With r2SCAN+rVV10, we obtain for a rutile TiO₂/HfO₂ (100) superlattice (layers alternately 7 and 1 cation planes thick, unstressed cell, SG P2/m) (remark: not checked against measurements; the rutile cell can't hold a distortion that may lower it) a mean bond length of Ti of 1.960 Å, a shortest bond of Ti of 1.950 Å, an effective coordination number of Ti of 6, a largest displacement of Ti from its ideal site of 0.12 Å, a mean bond length of Hf of 2.054 Å and a shortest bond of Hf of 2.038 Å.

Calculations on a cell of 16 TiO₂ units in the α-PbO₂ structure with 1 Ti exchanged for V and 1 O for N (most stable arrangement identified, P1 cell fully relaxed at 0 GPa) with r2SCAN+rVV10 (remark: not checked against measurements; the α-PbO2-type cell's phonons weren't tested) yield a mean bond length of Ti of 1.941 Å, an effective coordination number of Ti of 5.5, a mean bond length of V of 1.824 Å and an effective coordination number of V of 4.4.